crystal & symmetry & system & method & remark & A$_{iso}$(⁴⁷Ti) [MHz] & dipolar hyperfine constant T for ⁴⁷Ti (A∥ = a$_{iso}$ + 2T) [MHz] \\
\hline
rutile TiO2 & P42/mnm & Ag on Ti's site, charge 0, spin 1/2, about D2h symmetry, nucleus: Ti with 6 O at 1.92 to 2.02 Å, 2.97 Å from the atom with the most spin, mean of 2 alike & r2SCAN on HSE06 geometries & hardly checked against measurements for such a metal; this charge is never the stable one; in a test radical the isotropic part was over 25% off the all-electron value & 0.56 & 0.23 \\
monoclinic zirconium(IV) oxide & P2$_{1}$/c, monoclinic & pair made of Ti replacing Zr and the O self-interstitial (Ti$_{\mathrm{Zr}}$–O$_{\mathrm{i}}$), charge +1, spin 1/2, about C1 symmetry, nucleus: Ti with 7 O at 1.87 to 2.35 Å, part of the defect, 2.98 Å from the atom with the most spin & PBEsol on HSE06 geometries & transition-metal guests' couplings missed their lab check & 0.38 & 0.09 \\